rhombohedral Y3ScO6 (R-3), temperature: 300 by Boltzmann equation in PET-MAD, on a structure that the potential relaxed and DFT didn't → average κ_L at room temperature (MLIP, BTE) 12.20 W m⁻¹ K⁻¹, lattice contribution to the thermal conductivity at room temperature, maximum over all directions (Boltzmann transport, machine-learnt potential) 12.52 W m⁻¹ K⁻¹, MLIP-BTE phonon thermal conductivity at room temperature, minimised over all directions 11.56 W m⁻¹ K⁻¹, κ_L anisotropy (max/min) at room temperature from the phonon BTE with an ML potential 1.08, Tr(κ_L)/3 of the isotope-pure crystal at room temperature from the phonon Boltzmann equation with an ML interatomic potential 12.20 W m⁻¹ K⁻¹, MLIP-BTE average phonon linewidth normalized by frequency at room temperature 1.40 %
orthorhombic Mo3C2(100) surface (Fddd) by r²SCAN → electron work function 4.32 eV